First-principles data

formula, space group, theory, remark, result
Ba2MgAg4Al3, P-4m2, r²SCAN, -, "ħω_p 4.00 eV; vF,rms 4.52 ×10⁵ m/s; ρλ 16.3 ×10⁻¹⁶ Ω m²; smallest principal plasma frequency 3.86 eV; ωp,max 4.06 eV; resistivity–mean free path product along the best axis 14.5 ×10⁻¹⁶ Ω m²"
VNi2Ru, P4/mmm, r²SCAN, -, interband contribution to ε2 at 0.5 eV 59; interband contribution to ε2 at 0.75 eV 86; interband contribution to ε2 at 1 eV 71; interband contribution to ε2 at 1.25 eV 68; interband contribution to ε2 at 1.5 eV 63; interband contribution to ε2 at 2 eV 46
Cs9InO4, I4/mcm, r2SCAN+rVV10, -, O 2p orbital occupancy per atom 5.2; centre of gravity of the occupied O 2p states with respect to the Fermi energy -2.93 eV
HfTi2AuC, P4/mmm, r²SCAN, -, R(450 nm) 53 %; R(550 nm) 48 %; R(633 nm) 50 %; R(650 nm) 50 %
C10H11ClN3O4P, P-1, r2SCAN+rVV10, -, hole effective mass at 3° from the a axis 6.8 m₀; mh* (4° from b) 42 m₀
HfZr6Zn, Pm-3, r²SCAN, -, mean Hf Bader volume 25.6 Å3; mean Zr Bader volume 20.8 Å3; mean Zn Bader volume 24.9 Å3
Ti2WMoC3, Cm, r²SCAN, -, stiffness coefficient c44 155 GPa; stiffness coefficient c55 152 GPa; stiffness coefficient c66 181 GPa; stiffness coefficient c15 46.8 GPa; stiffness coefficient c25 4.0 GPa; stiffness coefficient c35 67.1 GPa
Sr2RhP, R3m, r2SCAN+rVV10, -, "absorption cross section per particle volume (C_abs/V) for a small sphere immersed in water, 400 to 700 nm 41 μm²/μm³; absorption cross section per particle volume (C_abs/V) for a small sphere immersed in water, 700 to 1350 nm 6.0 μm²/μm³"
La2Pt4ZnAl3, P-4m2, r²SCAN, elastically unstable, theoretical density 10.3 g cm⁻³
Ca2Ir3ZnAl4, P-4m2, r²SCAN, -, interband contribution to ε2 at 3 eV 11; interband contribution to ε2 at 5 eV 4.5
Cr2TiO4, I41/amd, r2SCAN+U, -, electron effective mass m* 1.90 m₀
Al2Sn2Se5, C2/m, r2SCAN+rVV10, -, stiffness coefficient c11 35.4 GPa; stiffness coefficient c12 20.7 GPa; stiffness coefficient c13 21.7 GPa; stiffness coefficient c22 67.3 GPa; stiffness coefficient c23 16.3 GPa; stiffness coefficient c33 55.7 GPa